crystal; symmetry; method; remark; incompressibility [GPa]
Ca2 O8 Ru3; No. 12; DFT-PBEsol; doubtful; 147
Ba1 Se6 Ta2; No. 12; PET-MAD-S 1.6 (machine-learned potential); -; 33
Cl2 Co2 O4 Sr3; No. 139; DFT-PBEsol; -; 70
Ag1 La2 Si1; No. 11; PET-MAD-S 1.6 (machine-learned potential); -; 58
Cd4Hg6Se4Te5S; Pm; Stillinger-Weber (force field); -; 47
Ga2 Y1 Zn2; No. 129; SevenNet-0 (machine-learned potential); -; 74
Cu1 Nb1 Pt1 Rh1; No. 119; DFT-PBEsol; -; 251
C1 Ge1 Y3; No. 63; DFT-PBEsol; -; 81